{"compound": "Cr2CoC", "space_group": "No. 62", "method": "MACE-MPA-0 (machine-learned potential)", "modulus of rigidity (Hill average) [GPa]": 109.1, "Hill-averaged Young's modulus [GPa]": 284.7, "νH": 0.304, "aggregate compressional wave velocity VP [km s⁻¹]": 7.042, "polycrystalline shear wave velocity [km s⁻¹]": 3.733, "θD from elastic constants [K]": 591.2}
{"compound": "BaSr3Zn2", "space_group": "C2/m", "method": "PET-OMat-S (machine-learned potential)", "modulus of rigidity (Hill average) [GPa]": 7.52, "Hill-averaged Young's modulus [GPa]": 19.36, "νH": 0.288, "aggregate compressional wave velocity VP [km s⁻¹]": 2.681, "polycrystalline shear wave velocity [km s⁻¹]": 1.463, "θD from elastic constants [K]": 139.9}